With HSE06, we obtain for the (0001) surface of Fe6Co in No. 166 (thickness t = 17.0 Å) (remark: doubtful: it includes the strain energy of another functional's geometry) a surface formation energy of 2.56 J/m2.
Calculations on the (11-20) surface of Li2BaSrSb2 in P-3m1 (7.2 Å film) with r2SCAN+D3(BJ)-ATM yield a surface formation energy of 0.79 J/m2.
Calculations on Ti4Mo3 in Cm with PBEsol yield a heat of formation of -0.10 eV per atom.
Calculations on the (10-10) surface of BaPdO3 in P63mc (19.6 Å film) with HSE06 yield an ionisation energy of 4.92 eV.
With HSE12, we obtain for the (11-20) surface of Zn5SSe3Te in R3m (8.0 Å film) (remark: doubtful: it includes the strain energy of another functional's geometry) a surface formation energy of 0.31 J/m2.
With r2SCAN+SOC, we obtain for TiNbWAl in No. 216 a heat of formation of -0.21 eV per atom.
Calculations on K substituting for Ti (15-fold site) in Ti5Sn3 in P63/mcm (1 in 20) with SG4 yield a N(E) within ~0.4 eV of EF of 0.948 states/eV per atom.
With HSE06, we obtain for neutral Sn(Ge) (next to 4 Sn) in Si7Ge3Sn4 in No. 1 (28-site supercell) a calculated gap between the highest occupied and lowest unoccupied levels of 0.116 eV.
Calculations on neutral V(S) (site 3 of 3) in a sheet of WMoS3Se (36-site supercell) with r2SCAN (remark: doubtful) yield an ionisation energy of 5.92 eV.
With r2SCAN+D3(BJ), we obtain for an atomically thin sheet of Zr2Pt3Se10 in No. 12 (N = 2 layers) a mean nearest-neighbor separation of 2.560 angstrom, a vertical distance between the top and bottom atoms of 9.354 angstrom and an average interlayer spacing of 5.974 angstrom.
Calculations on the (010) surface of YScNi2Zn in Imm2 (10.4 Å film) with PBEsol yield an E_vac − EF of 3.90 eV.
With HSE06, we obtain for the (010) surface of Ga3BNAs3 in No. 8 (thickness t = 3.7 Å) (remark: doubtful: it includes the strain energy of another functional's geometry) a surface formation energy of 0.15 J/m2.
With LDA, we obtain for the (11-20) surface of BaSbAsO6 in No. 149 (thickness t = 7.7 Å) a conduction band minimum below the vacuum level of 4.49 eV.
Calculations on Ag substituting for V in 1T-VSe2 in P-3m1 (1 in 9) with PBEsol+DMFT yield a maximum long-time d-shell magnetic moment in the paramagnetic phase of 0.813 μB and a largest equal-time local magnetic moment of any d shell of 2.043 μB.
Calculations on the (11-20) surface of KTlI2 in No. 166 (thickness t = 12.3 Å) with HSEsol yield a conduction band minimum below the vacuum level of 2.23 eV.
Calculations on Rh(Pd) (site 1 of 7) in Pd14ZnAs in No. 38 (1/28 substitution) with r2SCAN yield a ΔE_sub of 0.58 eV.